[DFT-r2SCAN] MoNi₃ [P6₃/mmc], (10-10) surface plane, 13.0 Å film: γ_surf = 2.52 J/m^2
[vdW-DF3-opt2] W₂S₂SeTe [P3m1]: theoretical energy of the lowest unoccupied state relative to the highest occupied state = 0.047 eV
[PET-OMAD-S (machine-learned potential)] trirutile ZnTa₂O₆, point defect Hf_Ta, 1 in 8: energy of substitution = 0.06 eV
[rMS-RPBEl] BiTeS [C2/m], (010) surface plane, 4.3 Å film: ionization energy = 4.43 eV
[DFT-r2SCAN] Ca₅MgTe₄S₂ [C2/m]: hole conductivity effective mass (directional harmonic mean) = 0.387 m_0
[MACE-MPA-0 (machine-learned potential)] Hf₄AlC₂Se [P-6m2]: formation energy = -0.95 eV atom⁻¹
[HSEsol] AgInSbS4 [Imma]: DOS within ~0.4 eV of EF = 0.269 states/eV per atom
[DFT-HSE06] Si₃CSn₂ [Cm], (010) surface plane, 5.8 Å film: electron work function = 4.96 eV